{"compound": "polar orthorhombic (Pca21) HfO₂ with Be on 3.12% of the cation sites and compensating vacancies on 1.56% of the O sites", "system": "-2% biaxially strained (111) film, disorder represented by a single Hf₃₁BeO₆₃ SQS, concerted polarization flip along the tetragonal pathway", "method": "HSE06 on r2SCAN+rVV10 geometries", "remark": "not checked against measurements; the tetragonal structure is distorted", "switching barrier [meV per formula unit]": 40.3}
{"compound": "Si(100)-(2×1), with one OH and one H on each dimer, and every OH on the same side of the row", "system": "C atom (in a molecule with no bond to the surface; bonded to H, 2 C and Hf; one of 5 alike) of intact adsorbed HfCp(NMe2)3, coverage 0.85 per nm²", "method": "HSE06 ΔSCF on r2SCAN+rVV10 geometries", "remark": "its lab check passed, but had no case like this; the surface is metastable, as it has a lower form", "core-level C 1s binding energy (from the vacuum level of the adsorbate-free surface, calibrated to one measured line) [eV]": 289.81}
{"compound": "Nb", "space_group": "Im-3m", "system": "B trapped at a vacancy, B next to 11 Nb, including the vacancy's formation, B taken from α-rhombohedral B", "method": "DFT (r2SCAN)", "remark": "not checked against measurements", "solution energy (without zero-point energy) [eV]": 1.41}
{"compound": "zircon (ZrSiO₄)", "system": "interstitial platinum atom", "method": "G0W0 from r2SCAN + r2SCAN relaxation energies", "remark": "a lower state may be missing; spin-orbit coupling matters here, and is left out; less sure for a partly filled d or f shell; an unsure finite-size correction; a charge may not be stable; the host's gap may be too narrow; not converged with the cell's size; not checked against measurements", "transition level above valence band (+4/+3) [eV]": 1.51, "transition level above valence band (+3/+2) [eV]": 1.69}
{"compound": "bare NiSi(010), in the setting Pnma, whose b is the shortest axis", "system": "C atom (bonded to O and Ni, and to Si of the surface) of intact adsorbed Ni(CO)4, coverage 0.89 per nm²", "method": "r2SCAN ΔSCF on r2SCAN+rVV10 geometries", "remark": "its lab check passed, but had no case like this; the thin slab distorts; the surface is metastable, as it has a lower form; partly dissociated, with a bond stretched by over 18%; at best metastable, as a reacted form is lower", "core-level C 1s binding energy (from the Fermi level, calibrated to one measured line) [eV]": 285.60}
{"compound": "In-Ga-O in the amorphous phase (In:Ga at. ratio 2:1)", "system": "Ga atom (neighbours O at 1.80, 1.86, 1.88 and 1.89 Å; nearest metal In at 2.98 Å; 2.52 Å from the defect) at an O vacancy (charge +2; the missing O was bonded to 3 Ga; nearest metals Ga at 2.2 Å, Ga at 2.5 Å, Ga at 2.6 Å, Ga at 2.8 Å and Ga at 3.1 Å)", "method": "DFT (r2SCAN)", "remark": "not checked against measurements; a learned potential made the glass; the structure isn't a minimum in HSE06; without the cell's charged background, about 0.2 eV higher per unit of positive charge; with the core hole its sign may differ", "initial-state Ga 1s binding-energy shift (relative to its element's mean in the defect-free film) [eV]": 0.49, "initial-state Ga 1s binding-energy shift (relative to the same atom without the defect) [eV]": 0.46}
{"compound": "amorphous InGaZnO_x (In/Ga/Zn molar ratio 1/3/6)", "system": "O atom (bonded to 2 Ga and 1 Zn; 3.77 Å from the defect) at an O vacancy (charge 0; the missing O was bonded to 1 Ga and 3 Zn; nearest metals Zn at 1.4 Å, Ga at 1.6 Å, Zn at 2.4 Å, Zn at 2.6 Å and Zn at 3.3 Å)", "method": "LAK on r2SCAN geometries", "remark": "such values missed their lab check; a learned potential made the glass; includes a lasting rearrangement of the glass", "quadrupole coupling C_Q of ¹⁷O [MHz]": 4.57}
{"compound": "the aqueous cleavage of the Si-N bond of Si(CH2SiH3)(OH)2-NHSiH3 (a cluster model of SiCN) by F⁻ with NH4⁺", "system": "3 further explicit waters, etchant at 1 mol/L, its parts already together, associative path", "method": "LC-ωPBE-D3(BJ)/SMD//B3LYP-D4", "remark": "this method missed its lab check", "Gibbs energy of the reactant complex relative to the separated reactants (25 °C) [kJ/mol]": 22.7, "Gibbs energy of the first transition state relative to the separated reactants (Si-F forms, 25 °C) [kJ/mol]": 55.5, "Gibbs energy of the first intermediate relative to the separated reactants (adduct, 25 °C) [kJ/mol]": 44.5, "Gibbs energy of the second transition state relative to the separated reactants (H transfer, 25 °C) [kJ/mol]": 53.8, "Gibbs energy of the second intermediate relative to the separated reactants (adduct, 25 °C) [kJ/mol]": 35.1, "Gibbs energy of the third intermediate relative to the separated reactants (adduct, 25 °C) [kJ/mol]": 40.4}
{"compound": "extra Ge atom in porous OSG (SiCOH) with CH3:Si = 2:3", "system": "in charge state +2, EF = (E_VBM + E_CBM)/2, averaged over the most favourable site per cell", "method": "r2SCAN+rVV10 on r2SCAN geometries", "remark": "not checked against measurements; the glass is a bond-switching model", "solution energy (against bulk Ge) [eV]": 4.72, "solution energy (against a free Ge atom) [eV]": 0.66}
{"compound": "Ga-Zn-O in the amorphous phase (Ga:Zn at. ratio 1:1)", "system": "Ga atom (with a share of the trapped electrons; neighbours O at 1.88, 1.90 and 1.91 Å; nearest metal Ga at 2.41 Å; 4.21 Å from the defect) at interstitial H (charge -1; as a hydroxyl; nearest metals Zn at 2.2 Å, Zn at 2.5 Å, Ga at 2.7 Å, Ga at 2.8 Å and Ga at 3.0 Å)", "method": "LAK on r2SCAN geometries", "remark": "such values missed their lab check; a learned potential made the glass; metals trap two of the electrons", "quadrupole coupling C_Q of ⁷¹Ga [MHz]": -24.2, "field-gradient asymmetry η": 0.27}
{"compound": "monoclinic ZrO2", "space_group": "P21/c", "system": "Cl on O's site next to Sc on Zr's site, charge +2, on the O site with 3 Zr at 2.05 to 2.16 Å, atom: O with 1 Cl at 1.73 Å, 2 Zr at 2.20 to 2.39 Å and 1 Sc at 2.34 Å, 1.7 Å from the defect", "method": "HSE06 ΔSCF on r2SCAN geometries", "remark": "such values missed their lab check", "core-level O 1s binding-energy shift (relative to the same site in the perfect crystal) [eV]": 2.42, "core-level O 1s binding-energy shift (relative to the mean over O's sites in the perfect crystal) [eV]": 2.17}
{"compound": "hafnon (HfSiO₄)", "system": "defect pair of aluminum incorporated on the silicon sublattice and aluminum incorporated on the silicon sublattice, charge -1, spin 1/2, about Cs symmetry, nucleus: Al with 4 O at 1.70 to 1.81 Å, part of the defect, 1.81 Å from the atom with the most spin", "method": "r2SCAN on HSE06 geometries", "remark": "this charge is never the stable one; the isotropic part lacks core polarization", "isotropic ²⁷Al hyperfine coupling a [MHz]": -21.2, "axial ²⁷Al hyperfine coupling b (A∥ = a + 2b) [MHz]": 1.00}
{"compound": "reaction Rh(cod)(Cp)* → Rh(cod)* + (Cp)* on Rh(211) precovered with 7.9 NH per nm²", "system": "1.78 nm² cell, cod: 1,5-cyclooctadiene", "method": "harmonic transition-state theory on optB88-vdW//rev-vdW-DF2", "remark": "the same calculation in rev-vdW-DF2 missed its lab check on clean surfaces' barriers; may be too fast, as any rise to the separated fragments isn't counted", "log10 of the forward rate constant in s⁻¹ (200 °C)": -9.4, "log10 of the forward rate constant in s⁻¹ (300 °C)": -5.6, "log10 of the forward rate constant in s⁻¹ (400 °C)": -3.0, "log10 of the reaction probability per collision from the gas (300 °C, if the layer doesn't block it)": -13.2}
{"compound": "O vacancy with 2 H atoms added near the interface between HfO₂ and GaN(0001)", "system": "interface 1, GaN (0001) (Ga face)/amorphous HfO₂, d = 0.8 Å into the HfO₂", "method": "hybrid DFT (HSE06)", "remark": "one site in one model; a metastable level; the passivant doesn't stay bonded at the defect; includes a wider rearrangement of the stack; this method missed its lab check", "transition level above valence band of GaN (+4/+3) [eV]": 1.49, "transition level above valence band of GaN (+3/+2) [eV]": 0.72, "transition level above valence band of GaN (+1/0) [eV]": 0.58}
{"compound": "the aqueous equilibrium [Ti(C3H3O4)2(OH)2(H2O)] ⇌ [Ti(C3H2O4)2(OH)(H2O)]⁻ + H2O + H⁺", "system": "ligand, in any protonation state: malonate", "method": "ωB97M-V/SMD//B3LYP-D4 with no outer waters and a literature proton hydration energy", "remark": "this method missed its lab check; the method's mean absolute error on like measurements is 4.1 log units", "pKa at 25 °C": -5.7, "standard Gibbs energy of reaction at 25 °C [kJ/mol]": -32.5}
{"compound": "α-Al₂O₃", "system": "technetium incorporated on the aluminum sublattice, charge +1, spin 3/2, about C3 symmetry, nucleus: Al with 6 O at 1.85 to 1.98 Å, 3.52 Å from the atom with the most spin, mean of 3 alike", "method": "hybrid DFT (HSE06)", "remark": "the isotropic part lacks core polarization", "isotropic ²⁷Al hyperfine coupling a [MHz]": 2.42, "axial ²⁷Al hyperfine coupling b (A∥ = a + 2b) [MHz]": 0.61}